DFT (PBE) predicts that Al2GaPAs2(010) surface in Imm2 (thickness t = 12.0 Å) has a VBM depth below vacuum of 5.26 eV. hybrid DFT (HSE06) gives a sheet of ZrSSe in P3m1 (4 layers) (remark: doubtful) a VBM depth below vacuum of 5.99 eV. DFT (LDA) gives In2CTe(11-20) surface in R3m (thickness t = 5.9 Å) a VBM depth below vacuum of 4.86 eV. rev-vdW-DF2 gives a 2D form of Zn2PI in R3m (2-layer) (remark: doubtful) a VBM depth below vacuum of 4.17 eV. Experiment gives MgO (Fm-3m) an ionisation energy of 6.7 eV (MIES). PBE+D3(BJ) gives magnesium oxide(110) surface in Fm-3m (thickness t = 22.3 Å) a VBM depth below vacuum of 4.77 eV. DFT (PBE) predicts that beta-germanium nitride(0001) surface (thickness t = 7.8 Å) has a VBM depth below vacuum of 5.93 eV. rev-vdW-DF2 gives a 2D form of BiSnSbTe4 in R3m (1 layer thick) (remark: doubtful) a VBM depth below vacuum of 5.18 eV. TPSS gives silicon(001) surface in C2/m (H-capped slab of thickness 20.4 Å) a VBM depth below vacuum of 4.72 eV.